DFT results

r2SCAN run on substitutional Si on Ru sites at the RuAl(110)/TiN(111) interface (N-terminated TiN), A = 1.64 nm² per solute, coincidence lattice of 13:21 surface meshes, azimuthal rotation 11.3°, TiN strained by 1.7% and -1.2% (remark: not checked against measurements; an idealized interface, with no sites tried inside the TiN; the host has moments that may be an artifact; may not be fully relaxed) finished: free-surface segregation energy from a substitutional site in bulk RuAl (negative if bound) (solute on the TiN fracture surface) = -1.71 eV
r2SCAN run on Ti substituting for Ru at the metastable form of the coincidence interface of RuAl(110) with O-terminated α-quartz SiO2(0001), A = 1.26 nm² per solute, coincidence lattice of 10:6 surface meshes, azimuthal rotation 0°, SiO₂ strained by 1.1% and -1% (remark: not checked against measurements; an idealized interface, with no sites tried inside the SiO2; the partner has distorted; the clean interface may be only metastable; the host has moments that may be an artifact; the interface was relaxed in a higher electronic state; the conductor would break within itself first; the fracture surfaces are metastable; the bare oxygen-rich face may have a lower form) finished: free-surface segregation energy from a substitutional site in bulk RuAl (negative if bound) (solute on the RuAl fracture surface) = -2.29 eV
r2SCAN run on substitutional Cl on Ru sites at the RuAl(110)/3C-SiC(111) interface (Si-terminated SiC), A = 1.64 nm² per solute, coincidence lattice of 13:20 surface meshes, azimuthal rotation 16.1°, SiC strained by 0.8% and -1.3% (remark: not checked against measurements; an idealized interface, with no sites tried inside the SiC; the host has moments that may be an artifact) finished: free-surface segregation energy from a substitutional site in bulk RuAl (negative if bound) (solute on the RuAl fracture surface) = -4.69 eV
r2SCAN run on substitutional S on the Al site at the RuAl(110)/Ti(0001) coincidence interface, one impurity atom per 1.26 nm², near-coincidence match of 10:18 surface cells, in-plane rotation 5.3°, misfit accommodated by straining the titanium -2.2% and -4.2% (remark: not checked against measurements; an idealized interface, with no sites tried inside the Ti; the conductor would break within itself first) finished: free-surface segregation energy from a substitutional site in bulk RuAl (negative if bound) (solute on the RuAl fracture surface) = -1.46 eV
r2SCAN run on Si substituting for Al at the RuAl(110)/Ta-terminated WC-type TaN(0001) coincidence interface, A = 1.51 nm² per solute, coincidence lattice of 6:10 surface meshes, azimuthal rotation 24.7°, TaN strained by 1.6% and -0.5% (remark: not checked against measurements; an idealized interface, with no sites tried inside the TaN; the host has moments that may be an artifact; may not be fully relaxed; the conductor would break within itself first) finished: free-surface segregation energy from a substitutional site in bulk RuAl (negative if bound) (solute on the TaN fracture surface) = 2.86 eV